Calculated properties

We ran r2SCAN on triclinic Mo2W2Ta3 [#2] and found that its lattice constant a is 2.816 Å, its lattice constant b is 6.942 Å, its lattice constant c is 6.946 Å, its density is 15.77 g/cm³, its mean distance to the nearest neighbour is 2.725 Å and its shortest distance between two atoms is 2.704 Å.

We ran HISS on trigonal Sn3Ge2Si7 [#156] and found that its computed widest gap near the Fermi level is 0.992 eV and its computed gap between filled and empty levels is 0.992 eV.

We ran r2SCAN on a (010) slab of monoclinic Zn2Cu4Y3 [#12] (8.5 Å thin film) and found that its computed band gap is 0.00 eV.

When a neutral interstitial Xe atom in rhombohedral TaTi3C2 [#166] (supercell of 24 atoms) is calculated with r2SCAN, the largest shift of a host atom is 0.361 Å.

When the (110) surface of ZrSnS4 [Imma] (7.7 Å film) is calculated with r2SCAN, the mean distance to the nearest neighbour is 2.443 Å, the distance between the film's outermost nuclei is 5.950 Å and the shortest distance between two atoms is 2.395 Å.

We ran GAM on a (100) slab of orthorhombic Ga5N2P2As [#44] (3.6 Å thin film) and found that its computed smallest direct gap is 0.550 eV.

When trigonal Al9In2GeAs2Sb10 [#156] (mid pair) is calculated with HSE06 (remark: doubtful: it includes the strain energy of another functional's geometry), the interaction energy of the pair (negative for attraction) is 0.021 eV.

We ran r2SCAN on a (001)-cut slab of InZn2La (thickness t ≈ 8 Å (ordered-cell indices)) and found that its density of states within about 0.2 eV of the Fermi level is 0.581 states/eV per atom.

When the (001) surface of GaAl2PAs2 [Immm] (5.7 Å film) is calculated with optB88-vdW, the density of states within about 0.2 eV of the Fermi level is 0.527 states/eV per atom.

When a (110) slab of tetragonal Pt2Ta [#139] (11.9 Å thin film) is calculated with r2SCAN+SOC, the density of states within about 0.2 eV of the Fermi level is 0.476 states/eV per atom.

We ran PET-OMat-S (machine-learned potential) on tetragonal K4Cs4Te3Se [#107] and found that its transverse speed of sound in a polycrystal is 1.170 km/s and its elastic Debye temperature is 108.1 K.

When monoclinic InPd [#12] is calculated with SG4, the density of states within about 0.4 eV of the Fermi level is 0.374 states/eV per atom.

When K2NaZnF6 [Fm-3m] is calculated with PET-MAD-S 1.6 (machine-learned potential), the shear modulus (Hill average) is 24.17 GPa, the Young's modulus (Hill average) is 62.20 GPa, the elastic constant C11 is 92.53 GPa, the elastic constant C12 is 26.70 GPa, the elastic constant C44 is 19.62 GPa and the Poisson's ratio (Hill average) is 0.287.

When the (100) surface of Be2Zn3SSe4 [I-4m2] (5.7 Å film) is calculated with HSE06, the electron affinity is 3.64 eV.

We ran r2SCAN on Al incorporated on the Sn sublattice in tetragonal SnGe2 [#141] (site fraction 1/10) and found that its lattice constant a is 4.199 Å, its lattice constant c is 17.99 Å, its mean distance from the doped site to its 4 nearest neighbours is 2.490 Å and its change in volume per atom is -1.408 %.

We ran SevenNet-0+D3(BJ) (machine-learned potential) on Cl incorporated on the O sublattice (site 1 of 6) in monoclinic NbTaO5 [#5] (site fraction 1/20) and found that its substitution energy is 2.98 eV.

We ran r2SCAN on Tl incorporated on the Hg sublattice in trigonal Zn2HgMg3Te6 [#156] (site fraction 1/4) and found that its substitution energy is 0.61 eV.

When a (11-20) slab of hexagonal InAuSc [#194] (9.5 Å thin film) is calculated with PBEsol, the density of states within about 0.2 eV of the Fermi level is 0.722 states/eV per atom.

When a (100) slab of tetragonal PtPdGe [#129] (9.6 Å thin film) is calculated with r2SCAN+SOC (remark: doubtful), the density of states within about 0.2 eV of the Fermi level is 0.376 states/eV per atom.

When a (11-20) slab of rhombohedral RbRuF6 (rubidium hexafluororuthenate(V)) [#166] (11.7 Å thin film) is calculated with SevenNet-0 (machine-learned potential), the surface energy is 0.09 J/m2.

When a (001) slab of monoclinic NiPdY4 [#15] (10.2 Å thin film) is calculated with r2SCAN, the mean distance to the nearest neighbour is 2.732 Å, the distance between the film's outermost nuclei is 8.707 Å and the shortest distance between two atoms is 2.615 Å.

We ran PBEsol on the (100) surface of MoCoGa [I4mm] (11.0 Å film) and found that its density of states within about 0.2 eV of the Fermi level is 0.853 states/eV per atom, its spin polarisation near the Fermi level is -5.44 % and its largest spin moment on one atom is 0.882 μB.

When a (101) slab of tetragonal NiIr2Sc3 [#123] (9.0 Å thin film) is calculated with PET-OMat-S (machine-learned potential), the surface energy is 1.82 J/m2.

When a neutral Mg-on-Mo antisite in rhombohedral MoMgF6 [#148] (supercell of 32 atoms) is calculated with HSE06, the net spin moment of the cell is 4 μB.